{"compound": "unsupported (100) nanosheet comprising 6 cationic layers of orthorhombic Pca21-HfO2", "system": "c as the polar axis, adsorbate-free 1×2 supercell of area 51 Å² containing 2 Dy_Hf and 1 V_O, dopants in the second cation layer from the surface", "method": "r²SCAN+rVV10", "remark": "this method missed its lab check; the doped film is only metastable with the dopants in the middle; includes a rearrangement of a face with the dopants in the middle", "ΔE_seg(Dy) relative to the middle of the film, < 0 if favorable [eV per Dy]": -0.235}
{"compound": "unsupported (100) nanosheet comprising 6 cationic layers of orthorhombic Pca21-Hf0.5Zr0.5O2", "system": "polarization along c, layer-ordered Hf/Zr, 1×2 surface cell, clean faces, 2 Dy on Hf sites and 1 O vacancy per 51 Å², dopants in the surface cation layer on the side whose vacuum level was lower in the undoped film", "method": "r²SCAN+rVV10", "remark": "this method missed its lab check; the doped film is only metastable; the doped film is only metastable with the dopants in the middle; includes a rearrangement of a face with the dopants in the middle", "ΔE_seg(Dy) relative to the middle of the film, < 0 if favorable [eV per Dy]": -0.465}